Computed values

ilmenite-type ZnSiO$_3$ (R$\bar{3}$)
functional: PBEsol
frequency of the lowest Γ-point optical mode (negative values denote imaginary frequencies): 143.2 cm⁻¹
mean phonon thermal conductivity κ$_{ph}$ at a temperature of 300 K: 12.00 W/(m K)
lattice thermal conductivity κ$_⊥$ (normal to c) at room temperature: 13.81 W/(m K)
lattice thermal conductivity parallel to c (300 K): 8.359 W/(m K)
orientation-averaged phonon thermal conductivity at room temperature for isotopically pure material: 12.26 W/(m K)

CrWMo$_2$Pt$_8$ (I4/mmm)
functional: WC
density of states N(E) averaged over approximately E$_F$ ± 0.4 eV: 0.770 states/eV per atom
spin polarisation in the vicinity of the Fermi level: 3.44 %
max. atomic spin moment m$_s$: 1.202 μB